Calculations on the second transition state in the aqueous oxidation of the Ge-H bond of GeH(GeH3)(OH)-H (a cluster model of germanium) by H2O2 (3 further explicit waters, etchant at 1 mol/L, multistep oxidation; at this point: H-O forms, Ge-H breaks and O-O breaks) with B3LYP-D4/C-PCM yield an internuclear distance of the scissile Ge–H bond to the leaving group of 1.609 angstrom and an abs(ν_imag) of 706 1/cm.